Calculated properties

HISS+SOC predicts that C2 Hf1 Ta2 [Immm] has a theoretical energy gap of 0.00 eV.
DFT-r2SCAN gives AlB4N3P2 [Cm] a Debye temperature from elastic constants of 994.5 K.
DFT-PBEsol gives Cd1 Na1 Rb1 S4 Sn1 [I-4] a formation energy from the elements of -0.84 eV per atom.
DFT-PBEsol predicts that Hg1 Pb1 Se1 Te1 [P3m1] (at the lattice parameters of CdHgSeTe) (remark: doubtful: a control may not isolate what it is meant to, or may not be quite as described; without LO-TO splitting) has an ω_max(Γ) of 177 cm^-1.